AlB₂N₃ (space group Cm); GW (G0W0 from PBE); calculated smallest direct gap 4.540 eV
WMoSe3Te (space group P3m1); DFT-LDA; calculated smallest direct gap 1.260 eV
ordered W₀.₅Mo₀.₅O₃ (space group P4/nmm), under biaxial strain of -0.5% in the (110) plane; HSE06@PBE; calculated smallest direct gap 1.438 eV
ordered GaAs₀.₅Sb₀.₅ (space group P4̄m2), at 0.5 GPa; DFT (PBEsol) (remark: doubtful: the gap is so narrow that the bands may be crossed or inverted); calculated smallest direct gap 0.070 eV; vs measured: GaAs0.5Sb0.5 (alloy, F-43m) at ambient pressure: band gap = 0.81 eV
BaSr3Si4N8 (space group Cm), +3% biaxial strain in the (001) plane, other dimensions held; HSE06@PBE; calculated smallest direct gap 3.837 eV
ordered ScIn₀.₅Ga₀.₅Se₃ (space group R3), +2% biaxial strain parallel to (0001), zero out-of-plane strain; GLLB-SC; calculated smallest direct gap 1.254 eV
BaPbSn₂O₆ (space group P4/mmm), uniaxial [100] strain of +1%; HSE06@PBE; calculated smallest direct gap 3.533 eV
ordered MgSn₀.₅Ge₀.₅O₃ (space group Cm), under biaxial strain of -1% in the (100) plane; WC; calculated smallest direct gap 0.480 eV
CaPbSn₂O₆ (space group P4mm); DFT (r2SCAN); calculated smallest direct gap 2.951 eV
Cs₅AgTe₃ (space group P6̄2m); HSE06@PBE; calculated smallest direct gap 1.972 eV
B3PAs2 (space group Imm2), +1.6% biaxial strain in the (100) plane; HSE06@PBE; calculated smallest direct gap 2.517 eV
2H-tungsten diselenide (space group P6₃/mmc), uniaxial [11̄00] strain of +1.6%; GW (G0W0 from PBE); calculated smallest direct gap 1.910 eV; vs measured: unstrained WSe2 (2H, P63/mmc): smallest direct gap = 1.71 eV (77 K, A exciton transition energy, exciton binding not added)